Computed values

[DFT-r2SCAN] Y12ScIn3 (P4/mmm): total magnetic moment per atom = 0.39 μ_B/atom
[r2SCAN+U+rVV10] triclinic InMnRb2I6 (P-1, No. 2): total magnetic moment per atom = 0.00 μ_B/atom
[DFT-r2SCAN] orthorhombic Al5Co2Ba (Immm, No. 71): total magnetic moment per atom = 0.00 μ_B/atom
[r2SCAN+rVV10] CuPt2F12 (P-1): total magnetic moment per atom = 0.20 μ_B/atom